MACE-MPA-0 (machine-learned potential) run on ZnAuGaO4 in #160 finished: formation energy = -1.11 eV/atom
MACE-MPA-0 (machine-learned potential) run on rock-salt VN in #225 finished: longitudinal speed of sound in a polycrystal = 8.060 km/s, transverse speed of sound in a polycrystal = 3.832 km/s, elastic Debye temperature = 630.7 K [experimental value: Debye temperature = 420 K (B1, calorimetric, computed per mole of metal atoms, not per mole of all atoms, low-temperature specific heat)]
GGA-PBE run on TbNiSn3 in #221 finished: lattice constant a = 6.973 Å
optB88-vdW run on PbCl2, ultrathin sheet finished: electron affinity = 4.59 eV